First-principles data

r²SCAN molecular dynamics run on silicon carbide (P63mc), primary knock-on silicon atom, one simulation of a 20.6 eV primary knock-on atom with 4 bonds to C on one of the crystallographically distinct 4H sites, supercell of 192 atoms at 0 K, launched in the [1 -0.01 -0.99 -0.23] direction, 4° from head-on to a bonded atom, along a line missing the carbon atom 1.9 Å ahead by 0.1 Å finished: ΔE_pot at 3.78 fs (relative to the pristine crystal) = 3.78 eV, ΔE_pot at 5.7 fs (relative to the pristine crystal) = 7.96 eV, ΔE_pot at 7.75 fs (relative to the pristine crystal) = 8.97 eV, ΔE_pot at 11.5 fs (relative to the pristine crystal) = 7.94 eV, ΔE_pot at 16.66 fs (relative to the pristine crystal) = 11.83 eV, ΔE_pot at 25.39 fs (relative to the pristine crystal) = 16.37 eV
r²SCAN molecular dynamics run on Si3N4, recoiling N atom, β-Si3N4 structure, on a threefold axis, bonded to 3 Si, 182-atom cell at 0 K, kicked about 3° off [-1010], 50° from pointing at a bonded neighbour, on a line that passes 1.3 Å from the Si atom 1.1 Å ahead, one trajectory after a recoil of 14.3 eV finished: ΔE_pot at 2.43 fs (relative to the pristine crystal) = 1.73 eV, ΔE_pot at 4.18 fs (relative to the pristine crystal) = 3.99 eV, ΔE_pot at 5.13 fs (relative to the pristine crystal) = 5.08 eV, ΔE_pot at 8.36 fs (relative to the pristine crystal) = 7.02 eV, ΔE_pot at 12.24 fs (relative to the pristine crystal) = 8.43 eV, ΔE_pot at 17.06 fs (relative to the pristine crystal) = 9.50 eV
DFT-r2SCAN run on aluminum nitride (P63mc), primary knock-on nitrogen atom, WZ, PKA coordinated by 4 Al, 192 atoms, 0 K, [0.19 0.81 -1 0.17] recoil, 14° to a PKA→bonded neighbor vector, impact parameter b = 0.4 Å for Al 1.8 Å downrange, single run, E_PKA = 61.6 eV (remark: not checked against measurements) finished: highest potential energy of any trajectory frame, referenced to the ideal crystal = 44.79 eV